First-principles data

Mg2Cd2HgS5 in Cm, (010) surface, 6.1 Å film by DFT-HSE06 -> specific surface energy 0.5 J m-2